Computed values

Within r2SCAN meta-GGA, CsNaPo (P4/nmm) is found to have a formation enthalpy of -1.11 eV per atom.

Within r2SCAN+D3(BJ), La2GeCl2 (R-3m) ((0001) in-plane biaxial strain of +2.4%) (remark: doubtful: two programs disagree under rev-vdW-DF2) is found to have a directional harmonic mean hole mass ⟨1/mh*⟩⁻¹ of 0.871 m_0.

Within DFT (PBEsol), PtSc6Te2 (P-62m) (remark: without LO-TO splitting) is found to have a maximum zone-center phonon frequency (no LO-TO splitting) of 258 1/cm.

Within PET-OMat-S (machine-learned potential), NpAlGa (P6/mmm) (+2.4% biaxial strain in the (0001) plane) is found to have a strain energy of 9.892 meV/atom and an average of the two in-plane principal stresses (tension taken as positive) of 3.404 GPa.

Within DFT (PBEsol), NpSi2 (C2/c) (+3.6% uniaxial strain along [010], other dimensions held) is found to have a net magnetization of 0.00 Bohr magnetons per atom.

Within r2SCAN meta-GGA, TaBa5Sb3O15 (P3m1) (cell parameters taken from Sr5TaSb3O15) (remark: doubtful) is found to have a directional harmonic mean hole mass ⟨1/mh*⟩⁻¹ of 1.949 m_0.

Mn2MoN (R3m) was studied in DFT (PBEsol), where its mean atomic volume equals 10.4 A^3/atom.

ZnCu2GeTe4 (Ama2) (+1.5% uniaxial deformation along [010], cell otherwise fixed) was studied in HSE06 hybrid DFT, where its computed energy band gap equals 0.30 eV.

Within HSE06 hybrid DFT, Li2Ba2AsBi (Ama2) is found to have a formation enthalpy of -1.05 eV per atom.

Bi4Au4Sr (I4/m) was studied in DFT (PBEsol), where its electronic density of states near the Fermi level (within about 0.2 eV) equals 0.323 states/eV per atom, its G_Hill equals 11.75 GPa, its Hill-averaged Young's modulus equals 32.87 GPa, its elastic stiffness coefficient c11 equals 63.36 GPa, its elastic stiffness coefficient c12 equals 40.67 GPa and its elastic stiffness coefficient c13 equals 50.10 GPa.

Mn2NbTe6 (C2/m) was studied in HSE06 hybrid DFT (remark: doubtful: it includes the strain energy of another functional's geometry), where its formation enthalpy equals -0.31 eV per atom.

Within Hartree-Fock, YbFCl (P4/nmm) (pressurized to 6 GPa) (remark: 4f levels left out) is found to have a computed energy band gap of 14.65 eV.

Within SevenNet-l3i5 (machine-learned potential), AlSc3Cd2O8 (R-3m) is found to have a G_Hill of 55.10 GPa, a Hill-averaged Young's modulus of 146.4 GPa, an elastic stiffness coefficient c11 of 240.8 GPa, an elastic stiffness coefficient c12 of 116.2 GPa, an elastic stiffness coefficient c13 of 88.37 GPa and an elastic stiffness coefficient c33 of 219.1 GPa.

Within MACE-MPA-0 (machine-learned potential), CdCuCe (P-62m) (remark: doubtful: it relaxed to a cell whose proportions differ from the given one's by over 8%) is found to have a mean atomic volume of 22.3 A^3/atom.

MnIrO4 (P2/m) (+2% biaxial strain in the (100) plane, other dimensions held) was studied in r2SCAN+rVV10 (remark: doubtful), where its net magnetization equals 0.33 Bohr magnetons per atom.

RuRbS2 (C2/c) (pressurized to 4.5 GPa) was studied in DFT-LDA (remark: doubtful: the average over energy may be far from the value at the Fermi level itself, and can even change the other way), where its electronic density of states near the Fermi level (within about 0.2 eV) equals 0.541 states/eV per atom.